{"compound": "Ni6Zn2Ge", "system": "(10-10) film, about 12 Å thick (on the ordered crystal's own axes), with Pt for the outermost Ni", "method": "DFT-PBEsol", "⟨dNN⟩ [Å]": 2.406, "vertical distance between the top and bottom atoms [Å]": 10.29, "separation between a replacement atom and the closest atom in the rest of the thin film [Å]": 2.561}
{"compound": "Cs3RbSe12", "space_group": "P1", "method": "MS-B86bl", "remark": "doubtful: it includes the strain energy of another functional's geometry", "mixing enthalpy with respect to P-1 CsSe3 and P-1 RbSe3 [meV atom⁻¹]": 1.063}
{"compound": "SnSi3C2Ge2", "space_group": "P3m1", "system": "V_C^× (next to 3 Si and 1 Sn), 32-atom simulation cell", "method": "WC", "density of electronic states g(E) within roughly 0.4 eV on either side of the Fermi level [states/eV per atom]": 0.186}
{"compound": "Ti3MoSi4", "space_group": "Pm", "system": "V_Ti^× (site 1 of 3), 32-atom simulation cell", "method": "DFT-r2SCAN", "mean radial displacement of the defect's first coordination shell (positive outward) [Å]": -0.118, "max. displacement of host atoms [Å]": 0.165}
{"compound": "(111)-oriented Ca2RuH6 surface", "space_group": "Fm-3m", "system": "thickness t = 16.4 Å", "method": "DFT-r2SCAN", "IP [eV]": 4.07}
{"compound": "MgTiZn", "space_group": "P4/nmm", "method": "DFT-r2SCAN", "unit-cell edge length a [Å]": 3.183, "lattice constant c [Å]": 10.36}
{"compound": "InBi3Te4", "space_group": "I4/mmm", "system": "(100) surface, 12.8 Å film", "method": "r2SCAN+D4", "work function φ [eV]": 4.12}
{"compound": "Rb4AuBr2Cl", "space_group": "P2/m", "method": "PET-OMAD-S (machine-learned potential)", "VRH shear modulus G [GPa]": 6.97, "VRH Young's modulus [GPa]": 17.90, "νH": 0.284, "polycrystalline longitudinal sound velocity [km s⁻¹]": 2.433, "vt (polycrystal) [km s⁻¹]": 1.335, "ΘD (elastic) [K]": 130.7}
{"compound": "TaRu5Al4", "space_group": "P4/mmm", "system": "Ru_Ta^×, 40-atom simulation cell, with respect to the elemental phases", "method": "DFT-HSE06", "remark": "doubtful: it includes the strain energy of another functional's geometry", "ΔEf [eV]": 3.02}
{"compound": "Nb2MoSe6", "space_group": "C2/m", "system": "2D slab, 2 monolayers", "method": "DFT-r2SCAN", "calculated electronic band gap [eV]": 0.00}
{"compound": "Th2NAsO", "space_group": "P3m1", "system": "V_N^×, 30-atom simulation cell", "method": "DFT-HSE06", "remark": "doubtful", "calculated largest eigenvalue gap in the neighborhood of the Fermi level [eV]": 0.467}
{"compound": "Ta2VN3", "space_group": "R32", "method": "DFT-r2SCAN", "vt (polycrystal) [km s⁻¹]": 4.480, "ΘD (elastic) [K]": 682.5}
{"compound": "VMn5Ga4", "space_group": "P4/mmm", "method": "PBEsol+DMFT", "max. long-lived d moment (PM state) [μB]": 2.490, "highest instantaneous on-site magnetic moment of the d electrons [μB]": 2.935}
{"compound": "ZrRhZnIn", "space_group": "F-43m", "system": "Ta substituting for Zr, 1 in 8", "method": "DFT-r2SCAN", "unit-cell edge length a [Å]": 6.495, "average bond length at the dopant site (8 nearest neighbors) [Å]": 2.704, "relative change in volume per atom [%]": -0.593}
{"compound": "BaTiV2O8", "space_group": "C2/m", "system": "(110) surface, 4.7 Å film", "method": "DFT-PBEsol", "surface energy [J m⁻²]": 0.39}
{"compound": "Zr4VN4", "space_group": "I4/m", "method": "rev-vdW-DF2", "density of electronic states g(E) within roughly 0.2 eV on either side of the Fermi level [states/eV per atom]": 0.415}